Calculations on ZnTe (space group C222) with HSE yield a median energy of optical excitations of 4.249 eV. With OFR2, we obtain for W(Si) in HP3-SiS2 (sublattice concentration 1/8) a median energy of optical excitations of 5.674 eV. Calculations on monoclinic Cu2AlGaBr8 (space group C2) with r²SCAN yield a median energy of optical excitations of 8.248 eV and an energy of mixing ΔE_mix (reference states: CuGaBr4 and CuAlBr4, both in space group I-4) of -0.105 meV per atom. Calculations on tetragonal RbTl2TaSe4 (space group I-42m) with r²SCAN yield a median energy of optical excitations of 4.744 eV. With r²SCAN-L, we obtain for CsKRb2Ca4As4 (space group I4mm) a median energy of optical excitations of 3.916 eV. With GGA-PBEsol, we obtain for In substituting for Ga (site 3 of 3) in Ga5AlN5As (space group P3) (20% In) a median energy of optical excitations of 5.625 eV. With GGA-PBEsol, we obtain for rhombohedral Sr4PbO6 (space group R-3c) a median energy of optical excitations of 7.278 eV. Calculations on orthorhombic NaMg2InSe4 (space group Ama2) with B3PW91 yield a median energy of optical excitations of 7.114 eV. Calculations on monoclinic Sn4Ge4SeSTe6 (space group Pm) with r²SCAN yield a median energy of optical excitations of 1.584 eV. Calculations on monoclinic GaAl2N3 (space group Cc) with evGW@r²SCAN yield a median energy of optical excitations of 10.62 eV. With mBJ, we obtain for Ag2Ga2SSe3 (space group C2) a median energy of optical excitations of 5.952 eV. With revPBE0, we obtain for orthorhombic RbCsAu4As2 (space group F222) a median energy of optical excitations of 3.735 eV. With mBJ, we obtain for ZnP2 (space group Pna21) a median energy of optical excitations of 5.384 eV. Calculations on rhombohedral Ag3AsO4 (space group R3c) with HSE12s yield a median energy of optical excitations of 8.319 eV. Calculations on monoclinic MgBeGe2P4 (space group C2) with r²SCAN yield a median energy of optical excitations of 4.756 eV and an energy of mixing ΔE_mix (reference states: MgGeP2 and BeGeP2, both in space group I-42d) of 46.66 meV per atom. With SCAN0, we obtain for orthorhombic Zn2CdS2Se (space group Cmc21) a median energy of optical excitations of 8.016 eV.